Simulation summary

h-BN, B antisite on the N site neighboring an O-on-N substitution, at the measured lattice, charge 0, spin 1/2, about C1 symmetry, nucleus: B with 3 B at 1.55 to 1.58 Å, part of the defect and with the most spin by hybrid DFT (HSE06) (remark: in a test radical the isotropic part was over 25% off the all-electron value) → isotropic ¹¹B hyperfine coupling constant 30.7 MHz, ¹¹B anisotropic hyperfine constant b (A∥ = a + 2b) 24.3 MHz